Simulation summary

With HSE06, we obtain for Er7I12Ir [R-3] a formation energy from the elements of -1.46 eV/atom.